Q: What does r2SCAN meta-GGA give for B interstitial at the coincidence-site interface between θ-CuAl2(001) (Al-terminated) and WC-type TaN(0001) (Ta-terminated) (one solute atom per 1.08 nm², matched at 3:15 surface cells, rotated by 15°, TaN strained by 0.1% and -3.7%) (remark: not checked against measurements; an idealized interface, with no sites tried inside the TaN; the fracture surfaces are metastable; may depend strongly on the coverage; the host has moments that may be an artifact; the conductor would break within itself first)?
A: The E_seg,FS (interstitial site in bulk CuAl2, solute on the CuAl2 fracture surface, negative if favourable) is -1.15 eV.